rev-vdW-DF2 gives the reaction CH2CC* → CHCC* + H* on Al/Ni-terminated NiAl(110) (remark: not checked against measurements) a reaction energy (each species adsorbed separately) of 0.43 eV.
RPBE//rev-vdW-DF2 gives cleavage of hydrogen from surface-bound Si3H8, with SiH3SiHSiH3 and H both staying adsorbed, on NiSi2(111) terminated by silicon (remark: not checked against measurements) a reaction energy (each species adsorbed separately) of -0.73 eV.
rev-vdW-DF2 predicts that the reaction Al(hfac)(CH3)2* → Al(CH3)2* + hfac* on Al-terminated θ-CuAl2(001) (hfac: hexafluoroacetylacetonate) (remark: this method puts whole depositions too far uphill; the surface itself rearranges) has a reaction energy (each species adsorbed separately) of 0.35 eV.
HSE06-D3(BJ)//r2SCAN+rVV10 gives the reaction [C11H19O2]* + Mo(CO)6 → [C11H19O2]Mo(CO)5* + CO at a full inhibitor layer of 2,2,6,6-tetramethyl-3,5-heptanedione (enol) (bound by Hthd + OH* → C11H19O2* + H2O; 1.4 per nm²), less one molecule per cell, on amorphous SiO2 with 4.1 OH per nm² (1.45 nm² cell) (remark: not checked against measurements; one patch of a glass that a learned potential made; other bonds change too; the slab has a lower form) a reaction energy (from the separated reactants to the adsorbed products) of 0.99 eV and a reaction energy (from the separated reactants to the separated products) of 1.27 eV.
optB88-vdW//rev-vdW-DF2 gives the elementary step SiClOCH(CH3)2* + * → SiOCH(CH3)2* + Cl* on C54-TiSi2(111) with Si termination (remark: not checked against measurements) a reaction energy (each species adsorbed separately) of 0.39 eV.
RPBE//rev-vdW-DF2 gives the surface reaction BN(ads) → B(ads) + N(ads) on Al-terminated Al3Ti(110) (remark: not checked against measurements; the surface itself rearranges) a reaction energy (each species adsorbed separately) of 0.91 eV.
rev-vdW-DF2 gives CH3C(C)O* + O* → CH2C(C)O* + OH* on Mo(110) (remark: not checked against measurements) a reaction energy (each species adsorbed separately) of 0.88 eV.
RPBE//rev-vdW-DF2 gives SiH2Cl(a) → SiH2(a) + Cl(a) on the Ir(111) facet (remark: not checked against measurements) a reaction energy (each species adsorbed separately) of -0.10 eV.